Computed values

When Pd3TiO8 (Pm) is calculated with r2SCAN, the crystallographic density D_x is 5.91 g/cm^3, the decomposition energy (negative if stable) is 31 meV/atom and the cohesive energy per atom is 4.45 eV atom⁻¹.